SrHo2S4 (Pnma) (at 600 K) was studied in r²SCAN, where its lattice thermal conductivity along the a axis equals 0.81 W/m·K, its b-axis lattice thermal conductivity equals 1.9 W/m·K and its κ_lat (c axis) equals 1.1 W/m·K.